Simulation summary

1. Ti6N [P-31m, trigonal], neutral titanium self-interstitial, 28-atom cell, N-rich: r2SCAN defect formation enthalpy ΔH_f 3.56 eV
2. Mg2YAs2, (11-20) film, about 11 Å thick (on the ordered crystal's own axes), with In for the outermost Mg: BLYP DOS within ~0.2 eV of E_F 0.320 states/eV per atom